Simulation summary

When BiAlO3 [R-3c] is calculated with r²SCAN, the electrons per atom (filled shells, Bi 6s) is 1.8, the band centre from the valence band top (filled shells, Bi 6s) is -8.45 eV, the electrons per atom (filled shells, Bi 6p) is 1.2, the band centre from the valence band top (filled shells, Bi 6p) is -4.01 eV, the electrons per atom (filled shells, Al 3p) is 0.7 and the band centre from the valence band top (filled shells, Al 3p) is -4.85 eV. We ran r²SCAN on Ag1 Ba1 O2 [Cmcm, #63] and found that its electrons per atom (filled shells, Ag 4d) is 9.4, its band centre from the Fermi level (filled shells, Ag 4d) is -4.42 eV, its electrons per atom (filled shells, Ba 5p) is 5.9, its band centre from the Fermi level (filled shells, Ba 5p) is -12.06 eV, its electrons per atom (filled shells, O 2p) is 5.1 and its band centre from the Fermi level (filled shells, O 2p) is -2.92 eV. When Ag2 In1 Zn1 [P4/mmm, #123] is calculated with r²SCAN, the electrons per atom (filled shells, Ag 4d) is 9.8, the band centre from the Fermi level (filled shells, Ag 4d) is -5.54 eV, the electrons per atom (filled shells, Zn 3d) is 10, the band centre from the Fermi level (filled shells, Zn 3d) is -8.03 eV, the electrons per atom (filled shells, In 5s) is 1.3 and the band centre from the Fermi level (filled shells, In 5s) is -5.79 eV. We ran r²SCAN on Ca2Zn6Si3 [P-62m] and found that its electrons per atom (filled shells, Zn 3d) is 10, its band centre from the Fermi level (filled shells, Zn 3d) is -7.70 eV, its electrons per atom (filled shells, Si 3p) is 4.2 and its band centre from the Fermi level (filled shells, Si 3p) is -2.99 eV. When Ge2 In3 Ir1 Mg3 [P$\bar{6}$2m, #189] is calculated with r²SCAN, the electrons per atom (filled shells, Ir 5d) is 8.3, the band centre from the Fermi level (filled shells, Ir 5d) is -2.40 eV, the electrons per atom (filled shells, In 5s) is 1.2, the band centre from the Fermi level (filled shells, In 5s) is -5.97 eV, the electrons per atom (filled shells, In 5p) is 2.3 and the band centre from the Fermi level (filled shells, In 5p) is -3.72 eV. When C16H26N2O7 [P1] is calculated with r2SCAN+rVV10, the electrons per atom (filled shells, C 2p) is 2.7, the band centre from the valence band top (filled shells, C 2p) is -4.57 eV, the electrons per atom (filled shells, H 1s) is 0.6, the band centre from the valence band top (filled shells, H 1s) is -5.12 eV, the electrons per atom (filled shells, O 2p) is 4.8 and the band centre from the valence band top (filled shells, O 2p) is -3.33 eV. When C6H8Br2O2S [P-1] is calculated with r2SCAN+rVV10, the electrons per atom (filled shells, C 2p) is 2.9, the band centre from the valence band top (filled shells, C 2p) is -4.84 eV, the electrons per atom (filled shells, H 1s) is 0.7, the band centre from the valence band top (filled shells, H 1s) is -5.65 eV, the electrons per atom (filled shells, O 2p) is 4.8 and the band centre from the valence band top (filled shells, O 2p) is -3.04 eV. When Au3 Ga8 Sr3 [C2/m, #12] is calculated with r²SCAN, the electrons per atom (filled shells, Au 5d) is 9.6, the band centre from the Fermi level (filled shells, Au 5d) is -5.06 eV, the electrons per atom (filled shells, Ga 4s) is 1.3, the band centre from the Fermi level (filled shells, Ga 4s) is -6.20 eV, the electrons per atom (filled shells, Ga 4p) is 2.3 and the band centre from the Fermi level (filled shells, Ga 4p) is -3.11 eV.